When Zn3ScGaO6 (zinc scandium gallium oxide) (R3m, No. 160) is calculated with HSE06 with spin-orbit coupling where it matters, over all directions, the electron band mass is 0.36 m_e.
When InOF (Fddd) is calculated with HSE06 with spin-orbit coupling where it matters, over all directions, the electron band mass is 0.28 m_e.
We ran HSE06 with spin-orbit coupling where it matters, over all directions on Sc6TeO12 (R-3, No. 148) and found that its electron band mass is 1.99 m_e.
When Al4SiC4 (Pnma) is calculated with r2SCAN, without spin-orbit coupling, over all directions, the electron band mass is 0.35 m_e.
When CdSiN2 (Pna2_1, No. 33) is calculated with HSE06 with spin-orbit coupling where it matters, over all directions, the electron band mass is 0.35 m_e.
When RaCu2GeS4 (P3_121, No. 152) is calculated with r2SCAN, the electron band mass is 0.22 m_e.
When cristobalite-type boron phosphate (I-4, No. 82) is calculated with HSE06 with spin-orbit coupling where it matters, over all directions, the electron band mass is 0.57 m_e.
When Ca3Al2O6 (tricalcium aluminate) (I4/mmm, No. 139) is calculated with HSE06 with spin-orbit coupling where it matters, over all directions, the electron band mass is 0.60 m_e.
When Sr2Sc2O5 (Pbam) is calculated with r2SCAN, without spin-orbit coupling, over all directions, the electron band mass is 0.98 m_e.
We ran r2SCAN, without spin-orbit coupling, over all directions on Ra2Y2O5 (Pbam) and found that its electron band mass is 0.47 m_e.
When LiTbS2 (lithium terbium sulfide) (R-3m, No. 166) is calculated with r2SCAN, the electron band mass is 0.45 m_e.
We ran r2SCAN+rVV10 on AgAlO2 (silver aluminate) (P6_3/mmc, No. 194) and found that its electron band mass is 0.54 m_e.
We ran HSE06 with spin-orbit coupling where it matters, over all directions on Ba3ZnO4 (barium zinc oxide) (R-3c, No. 167) and found that its electron band mass is 0.93 m_e.
We ran HSE06 with spin-orbit coupling where it matters, over all directions on Sr2AlNbO6 (Fm-3m) and found that its electron band mass is 1.15 m_e.
When InGa2AlO6 (indium gallium aluminum oxide) (C2/c, No. 15) is calculated with r2SCAN, without spin-orbit coupling, over all directions, the electron band mass is 0.29 m_e.
When Zn2Al2O5 (zinc aluminum oxide) (R3m, No. 160) is calculated with r2SCAN, without spin-orbit coupling, over all directions, the electron band mass is 0.34 m_e.
When YCuTe2 (P3m1) is calculated with r2SCAN+rVV10, the electron band mass is 0.56 m_e.
When Ag16Ge7SiO24 (P1) is calculated with r2SCAN, without spin-orbit coupling, over all directions, the electron band mass is 0.46 m_e.
We ran r2SCAN, without spin-orbit coupling, over all directions on P2-sodium cobalt oxide and found that its electron band mass is 1.27 m_e.
When Bi2Zr4O11 (C2/c) is calculated with HSE06 with spin-orbit coupling where it matters, over all directions, the electron band mass is 1.13 m_e.
We ran HSE06 with spin-orbit coupling where it matters, over all directions on Cs6Cr2O7 (P21/c) (carriers: electrons) (remark: without spin-orbit coupling) and found that its electron band mass is 0.63 m_e.
We ran r2SCAN+rVV10 on intermetallic K2AuBi (Cmcm, No. 63) and found that its electron band mass is 0.37 m_e.
We ran r2SCAN+rVV10, without spin-orbit coupling, over all directions on SrGaAlSe4 (strontium gallium aluminum selenide) (P4/nbm, No. 125) and found that its electron band mass is 0.33 m_e.
When La2CoGaO6 (R-3) is calculated with r2SCAN+rVV10, without spin-orbit coupling, over all directions, the electron band mass is 1.14 m_e.